With DFT-PBEsol, we obtain for trigonal Pt2NiCuAl5 (No. 156) (under uniaxial strain of -1.5% in the [0001] direction) (remark: doubtful) an energy relative to the unstrained structure of 0.581 meV atom⁻¹.

With DFT (r2SCAN), we obtain for orthorhombic ordered Hf0.6Zr0.2Ti0.2N (No. 44) (-1.5% (001) biaxial strain) an a-axis lattice constant of 3.123 Å, a b-axis lattice constant of 4.419 Å, a lattice parameter c of 16.03 Å, a D_calc of 11.18 g/cm³, an average nearest-neighbour interatomic distance of 2.201 Å and a minimum first-shell distance around Zr of 2.209 Å.

Calculations on monoclinic TaNbS5 (No. 6) with WC (remark: doubtful: it includes the strain energy of another functional's geometry) yield a ΔE_f of -0.66 eV atom⁻¹.

With DFT-PBE, we obtain for monoclinic IrPt2NiSi4 (No. 6) (under 4 GPa pressure) an a-axis lattice constant of 5.408 Å, a b-axis lattice constant of 3.503 Å, a lattice parameter c of 5.957 Å, a D_calc of 11.09 g/cm³, an average nearest-neighbour interatomic distance of 2.384 Å and a minimum first-shell distance around Pt of 2.357 Å.

Calculations on trigonal HfNbCrN3 (No. 156) (under uniaxial strain of +1% in the [0001] direction) with DFT-PBEsol yield a net magnetization of 0.37 μB per atom.

With DFT-PBE, we obtain for cubic LiCNi3 (No. 221) an atomic volume of 10.6 Å³/atom.

Calculations on LiGaO2 (P4/mmm) (-0.8% uniaxial strain along [001]) with LAK yield a m_e* of 0.22 m_e.

With DFT-PBE, we obtain for cubic barium fluorohydride (No. 216) a calculated E_g (direct) of 3.873 eV.